Computed values

According to HSE06 ΔSCF on r²SCAN+rVV10 geometries, a surface Si atom (bonded to 3 Si, and to Si of the adsorbate; level with the adsorbate-free surface's top heavy atom) beside the adsorbed product of the step Si-H* + Si(nPr)Cl3 → Si-Si(nPr)Cl2* + HCl on Si(100)-(2×1), with one H on each dimer atom (coverage 0.85 per nm²) (remark: its lab check passed, but had no case like this; the product may have lower forms) has an EB(Si 2p3/2) (adsorbate-free surface E_vac = 0, calibrated to one experimental line) of 104.07 eV and a Si 2p3/2 core-level shift with respect to the substrate line of 0.16 eV.
At the PBEsol ΔSCF on r²SCAN+rVV10 geometries level, a Si atom (in Cl5Si2; bonded to 2 Cl and Si, and to O of the surface) of the adsorbed product of the step O-H* + Si2Cl6 → O-Si(SiCl3)Cl2* + HCl (SiCl3 = trichlorosilyl) on amorphous SiO2 with a surface OH density of 4.1 nm⁻² (at a coverage of 0.69/nm²) (remark: its lab check passed, but had no case like this; one small patch, and a learned potential made the glass; the surface is metastable, as it has a lower form; the product may have lower forms) shows an EB(Si 2p3/2) (adsorbate-free surface E_vac = 0, calibrated to one experimental line) of 108.39 eV and a Si 2p3/2 core-level shift with respect to the substrate line of -0.20 eV.
At the r²SCAN ΔSCF on r²SCAN+rVV10 geometries level, a surface Si atom (bonded to 3 Co and 3 Si, and to C of the adsorbate; 0.1 Å below the adsorbate-free surface's top heavy atom; one of 2 alike) beside intact adsorbed hexafluorobutadiene on CoSi2(111) (bare, Si-Co-Si termination) (at a coverage of 0.91/nm²) (remark: its lab check passed, but had no case like this; at best metastable, as a reacted form is lower) shows a Si 2p3/2 BE (vs. EF, one-point calibration to experiment) of 99.01 eV, a Si 2p3/2 core-level shift with respect to the substrate line of -0.38 eV, an initial-state term of ΔEB(Si 2p3/2) relative to the substrate line of -0.37 eV and a final-state contribution to the Si 2p3/2 core-level shift relative to the substrate peak of -0.01 eV.
According to r²SCAN ΔSCF on r²SCAN+rVV10 geometries, a surface Si atom (bonded to 4 Ni and Si, and to Si of the adsorbate; 0.1 Å above the adsorbate-free surface's top heavy atom) beside intact adsorbed SiCl4 on clean NiSi(010) slab (Miller indices referred to the Pnma cell with b shortest) (at a coverage of 0.89/nm²) (remark: its lab check passed, but had no case like this; the thin slab distorts; the surface is metastable, as it has a lower form; at best metastable, as a reacted form is lower) has a Si 2p3/2 BE (vs. EF, one-point calibration to experiment) of 99.27 eV, a Si 2p3/2 core-level shift with respect to the substrate line of -0.30 eV, an initial-state term of ΔEB(Si 2p3/2) relative to the substrate line of -0.31 eV and a final-state contribution to the Si 2p3/2 core-level shift relative to the substrate peak of 0.01 eV.